First-principles data

At the LAK on r2SCAN geometries level, an O atom (bonded to 1 Ga and 3 Zn; 2.89 Å from the defect) at an O vacancy (charge +2; the missing O was bonded to 1 In, 1 Ga and 1 Zn; nearest metals Zn at 1.9 Å, In at 2.2 Å, Zn at 2.5 Å, Ga at 3.1 Å and Zn at 3.4 Å) in a-InGaZnO4 obtained at a quenching rate of 270 K ps⁻¹ (remark: such values missed their lab check; a learned potential made the glass; includes a lasting rearrangement of the glass) shows a quadrupole coupling C_Q of ¹⁷O of 1.78 MHz.
At the LAK on r2SCAN geometries level, an O atom (bonded to 2 Ga and 1 Zn; 2.65 Å from the defect) at an O vacancy with one H 2.0 Å away (charge -1; as H on metal; the missing O was bonded to 2 Ga and 2 Zn; the metals nearest to the vacant site are Ga at 1.5 Å, Zn at 1.6 Å, Ga at 2.0 Å, Zn at 2.7 Å and Zn at 2.8 Å) in amorphous Ga-Zn oxide (Ga:Zn = 2:1) (remark: such values missed their lab check; a learned potential made the glass; metals trap two of the electrons) shows a quadrupole coupling C_Q of ¹⁷O of 4.80 MHz.